First-principles data

Y,Ti-codoped polar orthorhombic (Pca2_1) ZrO$_2$ with Y on 6.25% and Ti on 3.12% of the cation sites and compensating vacancies on 1.56% of the O sites, stress-free, one quasi-random Zr29Y2TiO63 cell, uniform polarization reversal through the tetragonal structure
functional: PBEsol
remark: not checked against measurements
switching barrier: 21.4 meV per formula unit
energy of the reversed state relative to the start, with the dopants left in place: 0.3 meV per formula unit
spontaneous polarization (half the charge switched along c): 48.8 μC/cm²